Computed values

| Crystal | Symmetry | System | Method | Remark | Result |
|---|---|---|---|---|---|
| Pt2CoZr | I4/mmm, #139 | (100) face, slab thickness = 3.9 Å | HSE06 | - | density of states within about 0.2 eV of the Fermi energy 0.450 states/eV per atom; highest spin magnetic moment among all atomic sites 2.488 μB |
| Cd4Mg2S4TeSe | Cm, #8 | - | MACE-MPA-0 (machine-learned potential) | - | average volume per atom 27.6 Å³/atom |
| 4H(b)-tantalum diselenide | - | Na on the Ta site (site 2 of 2), 6.25% Na substitution | r2SCAN+D3(BJ) | doubtful: the cells may differ in a second way, such as a distortion that only some of them made, so their differences needn't come from the stated change | density of states within about 0.4 eV of the Fermi energy 0.480 states/eV per atom |
| Al4CuNi2 | R-3m, #166 | (11-20) face, slab thickness = 4.1 Å | optB88-vdW | doubtful: it includes the strain energy of another functional's geometry | surface energy 1.59 J/m2 |
| Sn2FeNb6 | P31m, #157 | As on the Sn site, substituted fraction x = 1/6 | PBEsol | - | density of states within about 0.4 eV of the Fermi energy 0.748 states/eV per atom |
| Al10MgO16 | R3m, #160 | neutral Mg-on-Al antisite (site 3 of 6), pure-element reservoirs, 27-atom supercell | WC | doubtful: it includes the strain energy of another functional's geometry | formation enthalpy 2.80 eV |
| Ga2Cu3Pd4 | P-3m1, #164 | (10-10) face, slab thickness = 3.6 Å | r²SCAN | doubtful | workfunction 4.61 eV |
| Cd5MgSe6 | R3, #146 | - | r²SCAN | - | unit-cell parameter a 7.481 angstrom; unit cell dimension c 21.13 angstrom |
| Mg8C8GeN15 | R3m, #160 | dopants close together | PBEsol | - | total magnetization of the cell 2 μB; highest spin magnetic moment among all atomic sites 0.205 μB; pair binding energy (negative = bound) -2.656 eV |
| Cu3CaSe3 | R-3, #148 | Mg on the Ca site, substituted fraction x = 1/4 | LDA | - | density of states within about 0.4 eV of the Fermi energy 0.593 states/eV per atom |
| Rb4I7Cl | Amm2 | - | r2SCAN-L | doubtful: it includes the strain energy of another functional's geometry | alloy formation enthalpy from the I4/mmm parent compounds RbCl2 and RbI2 17.67 meV/atom |
| Pb3SSeTe | P2_1/m, #11 | (110) face, slab thickness = 7.7 Å | r²SCAN | - | calculated E_gap 1.42 eV |
| InAl2NAs2 | Cm | (010) surface, 3.7 Å film | r2SCAN+D3(BJ) | - | valence band maximum below the vacuum level 5.81 eV |
| Al3PdRh2Hf3 | P-62m, #189 | (10-10) face, slab thickness = 12.3 Å | r²SCAN | - | mean distance to the closest neighbouring atom 2.621 angstrom; vertical distance between the film's topmost and bottommost nuclei 10.73 angstrom; minimum distance between any two atoms 2.530 angstrom |
| PdCo3Fe2 | P3m1, #156 | - | PBEsol | - | unit-cell parameter a 2.543 angstrom; unit cell dimension c 12.33 angstrom |
| Al6PtSr | P4/mmm, #123 | Ag on the Pt site, substituted fraction x = 1/4 | r²SCAN | - | unit-cell parameter a 4.354 angstrom; unit cell dimension c 8.498 angstrom; mean dopant-site bond length (CN = 8) 2.653 angstrom; lattice volume change on a per-atom basis 0.881 % |
| AgCuIn2TeS3 | Cm | - | HSE06 | - | calculated E_gap 0.83 eV |
| Cu2Au4Sr3 | C2/m, #12 | - | PET-OMat-S (machine-learned potential) | - | average volume per atom 25.0 Å³/atom |
| Y2Cu2O5 | C2/m | (010) surface, 7.8 Å film | HISS | doubtful: this k-mesh is coarse for a metal | valence band maximum below the vacuum level 4.98 eV |
| NiPt2Fe9 | P4/mmm, #123 | neutral Fe vacancy (site 1 of 4), 48-atom host supercell | PBEsol | - | density of states within about 0.4 eV of the Fermi energy 1.167 states/eV per atom; spin polarisation of the electronic states near the Fermi level -30.56 %; total magnetization of the cell 96.76 μB; highest spin magnetic moment among all atomic sites 2.740 μB |
| WTa4C2N3 | Cm, #8 | neutral Ta vacancy (next to 4 C and 2 N), pure-element reservoirs, 30-atom supercell | PET-OMAD-S (machine-learned potential) | - | formation enthalpy 4.97 eV |
| In2Ca2S5 | P-3m1, #164 | two-dimensional crystal, 1-layer | HSE06+D3 | - | electron band mass 0.22 m₀ |
| BaGeAs2 | I-42d, #122 | - | MACE-MPA-0 (machine-learned potential) | - | elastic stiffness constant C44 8.41 GPa; Γ-point frequency of the computational cell's topmost phonon branch 239.8 1/cm; Hill-averaged Poisson ratio 0.348; polycrystalline longitudinal sound velocity 3.413 km/s; speed of sound (shear waves, polycrystal) 1.649 km/s; θD from elastic constants 179.8 K |
| InTi2Ba3O9 | P-3m1, #164 | neutral Ba vacancy (site 1 of 2), pure-element reservoirs, 30-atom supercell | r²SCAN | - | formation enthalpy 9.50 eV |
| Pd2PtCu2 | Pm | - | MS1 | doubtful: it includes the strain energy of another functional's geometry | alloy formation enthalpy from the R-3m parent compounds Pt3Cu2 and Pd3Cu2 -9.486 meV/atom |
| TaMo2CrN2 | P4mm | Nb substituting for Ta, 1 in 4 | MS0 | - | density of states within about 0.4 eV of the Fermi energy 0.337 states/eV per atom; spin polarisation of the electronic states near the Fermi level 6.23 %; total magnetization of the cell 6.788 μB; highest spin magnetic moment among all atomic sites 2.133 μB |
| corundum-type titanium sesquioxide | R-3c, #167 | Mg on the Ti site, substituted fraction x = 1/16 | PBEsol | - | substitution energy E_sub 0.02 eV |
| CrPS3Te | C2/m | sheet, 2 layers | LDA | - | highest spin magnetic moment among all atomic sites 2.611 μB |
| NbLaPO | P4/nmm, #129 | N on the O site, substituted fraction x = 1/8 | WC | - | density of states within about 0.4 eV of the Fermi energy 0.410 states/eV per atom |
| Pd3Nb2 | Fmmm, #69 | - | r²SCAN | - | unit-cell parameter a 3.986 angstrom; b 3.988 angstrom; unit cell dimension c 20.01 angstrom; ρ 10.55 g/cm3; mean distance to the closest neighbouring atom 2.794 angstrom; average distance between Pd and its 12 nearest neighbours 2.826 angstrom |
| YNpSb2 | P4/mmm | - | PBEsol+SOC | - | density of states within about 0.2 eV of the Fermi energy 1.698 states/eV per atom; highest spin magnetic moment among all atomic sites 3.323 μB; largest absolute orbital contribution to an atom's magnetic moment 4.177 μB |
| Sc4CNO2 | I4/mmm | - | LDA | doubtful: it includes the strain energy of another functional's geometry | enthalpy of formation -2.56 eV/atom |